First-principles data

Formula; System; Theory; Remark; Energy of the proposed path's top above the adsorbed reactant [eV]
the reaction Al(CH3CH(CH2)CH3)2(EtCp)* → Al(CH3CH(CH2)CH3)(EtCp)* + CH3CH(CH2)CH3* on Al-terminated NiAl(100); -; RPBE//rev-vdW-DF2; "a bond is so stretched that an adsorbate may be little more than its pieces; an adsorbate's ring lies on the surface, and has nearly left its metal; no saddle was found on the path"; 0.05
reaction Al(CH3)3* → Al(CH3)2* + CH3* on Al/Ir-terminated IrAl(110) precovered with 2.9 CH2CHCH2 per nm²; surface cell area 1.02 nm²; optB88-vdW//rev-vdW-DF2; "the same calculation in rev-vdW-DF2 missed its lab check on clean surfaces' barriers; a bond is so stretched that an adsorbate may be little more than its pieces; an adsorbed state may be short-lived; it may split as it lands; no saddle, as the path falls straight to the products"; 0.10